CdZnTeSe (R3m) | PBE+D3(BJ) (remark: doubtful: it includes the strain energy of another functional's geometry) | ΔH_mix relative to CdZnTe2 (R3m) and CdZnSe2 (R3m) 54.55 meV atom⁻¹
Cd2Zn2Te3Se (R3m) | PW91 (remark: doubtful: it includes the strain energy of another functional's geometry) | ΔH_mix relative to CdZnTe2 (R3m) and CdZnSe2 (R3m) 32.37 meV atom⁻¹